First-principles data

a photovoltaic cell's simulation (drift-diffusion, with HSE06's gap and AMSET on r2SCAN's bands) run on Zn5Te4Se in P3m1 finished: power conversion efficiency under 450 nm laser illumination = 23.3 %, FF (laser, λ = 450 nm) = 81 %, short-circuit responsivity under a 450 nm laser = 345 mA/W, Voc under 450 nm laser irradiation = 0.84 V
a photovoltaic cell's simulation (drift-diffusion, with HSE06's gap and AMSET on r2SCAN's bands) run on CuGa2AsS2 in I-4m2 finished: power conversion efficiency under 450 nm laser illumination = 23.3 %, FF (laser, λ = 450 nm) = 81 %, short-circuit responsivity under a 450 nm laser = 354 mA/W, Voc under 450 nm laser irradiation = 0.81 V
a photovoltaic cell's simulation (drift-diffusion, with HSE06's gap and AMSET on r2SCAN's bands) run on GaS in R-3m finished: power conversion efficiency under 450 nm laser illumination = 44.2 %, FF (laser, λ = 450 nm) = 73 %, short-circuit responsivity under a 450 nm laser = 335 mA/W, Voc under 450 nm laser irradiation = 1.81 V
a photovoltaic cell's simulation (drift-diffusion, with HSE06's gap and AMSET on r2SCAN's bands) run on ordered CdTe0.8Se0.2 in P3m1 finished: power conversion efficiency under 450 nm laser illumination = 15.5 %, FF (laser, λ = 450 nm) = 76 %, short-circuit responsivity under a 450 nm laser = 355 mA/W, Voc under 450 nm laser irradiation = 0.58 V
a photovoltaic cell's simulation (drift-diffusion, with HSE06's gap and AMSET on r2SCAN's bands) run on RbLiMgS2 in I-4m2 finished: power conversion efficiency under 450 nm laser illumination = 0.00 %
a photovoltaic cell's simulation (drift-diffusion, with HSE06's gap and AMSET on r2SCAN's bands) run on Nd2MgZnAs2O2 in P-4m2 finished: power conversion efficiency under 450 nm laser illumination = 36.19 %, FF (laser, λ = 450 nm) = 84 %, short-circuit responsivity under a 450 nm laser = 324 mA/W, Voc under 450 nm laser irradiation = 1.33 V
a photovoltaic cell's simulation (drift-diffusion, with HSE06's gap and AMSET on r2SCAN's bands) run on SrZnAsF in P4/nmm finished: power conversion efficiency under 450 nm laser illumination = 21.34 %, FF (laser, λ = 450 nm) = 73 %, short-circuit responsivity under a 450 nm laser = 316 mA/W, Voc under 450 nm laser irradiation = 0.92 V
a photovoltaic cell's simulation (drift-diffusion, with HSE06's gap and AMSET on r2SCAN's bands) run on ordered Mg0.5Hg0.5S in Pmn21 finished: power conversion efficiency under 450 nm laser illumination = 44.4 %, FF (laser, λ = 450 nm) = 86 %, short-circuit responsivity under a 450 nm laser = 352 mA/W, Voc under 450 nm laser irradiation = 1.46 V
a photovoltaic cell's simulation (drift-diffusion, with HSE06's gap and AMSET on r2SCAN's bands) run on Li2Mo3S4 in P1 finished: power conversion efficiency under 450 nm laser illumination = 51.0 %, FF (laser, λ = 450 nm) = 88 %, short-circuit responsivity under a 450 nm laser = 352 mA/W, Voc under 450 nm laser irradiation = 1.64 V
a photovoltaic cell's simulation (drift-diffusion, with HSE06's gap and AMSET on r2SCAN's bands) run on CuGaTeS in Cc finished: power conversion efficiency under 450 nm laser illumination = 42.0 %, FF (laser, λ = 450 nm) = 86 %, short-circuit responsivity under a 450 nm laser = 362 mA/W, Voc under 450 nm laser irradiation = 1.34 V